Computed values

ordered Sc1.5In0.5BN3 in C2
functional: r2SCAN
⟨d⟩ from the B site to its 6 NNs: 1.871 angstrom

InSc2BN4 in P2/m
functional: PBE
⟨d⟩ from the B site to its 6 NNs: 2.607 angstrom

Y4Sc2InBN8 in Pm
functional: PBE
⟨d⟩ from the B site to its 6 NNs: 2.473 angstrom